Computed values

Q: What does r2SCAN+rVV10 give for the reaction O-H* + Ge(OEt)4 → O-Ge(OEt)3* + EtOH (first ligand exchange) on OH-terminated α-cristobalite SiO2(101) with 4.9 OH nm⁻² as single silanols (cell area 1.63 nm²)?
A: The change in zero-point energy from the adsorbed initial state to the transition state is -0.08 eV, the zero-point correction to ETS − E(separated reactants) is -0.09 eV, the ZPE contribution to the adsorption energy of the intact reactant is 0.00 eV and the zero-point energy correction to the reaction energy (separated reactants to separated products) is 0.00 eV.

Task: estimate the r2SCAN+rVV10 result for the reaction N-H* + Ta(OEt)5 → N-Ta(OEt)4* + EtOH (first ligand exchange) on β-Si3N4(0001) surface with 6.0 NH2/nm² and 6.0 NH/nm² (cell area 1.50 nm²).
Answer: change in zero-point energy from the adsorbed initial state to the transition state -0.12 eV, zero-point correction to ETS − E(separated reactants) -0.10 eV, ZPE contribution to the adsorption energy of the intact reactant 0.02 eV and zero-point energy correction to the reaction energy (separated reactants to separated products) -0.02 eV